Formula	Space group	Functional	ΔE_mix vs. F-43m GaN and F-43m InN [meV atom⁻¹]
tetragonal ordered In0.5Ga0.5N	No. 115	LDA	36.41